Compound, Functional, Remark, Result
a single Ir adatom on Cu(100) under 3% of biaxial tension, RPBE, not checked against measurements, Ea for hopping along the fast-diffusion direction 1.152 eV; activation energy for adatom exchange with a surface atom 0.332 eV
single Mo adatom on Ru(0001) with Al in a quarter of its top layer, RPBE, not checked against measurements; the added element's arrangement is assumed, Ea for hopping along the fast-diffusion direction 1.270 eV
single Nb adatom on a pseudomorphic Nb bilayer on the W(110) surface, PBEsol, not checked against measurements; functionals disagree on its spin; the added element's arrangement is assumed, Ea for hopping along the fast-diffusion direction 0.157 eV
lone W adatom on a single pseudomorphic W layer supported on Ta(110), RPBE, not checked against measurements; the added element's arrangement is assumed, Ea for hopping along the fast-diffusion direction 1.125 eV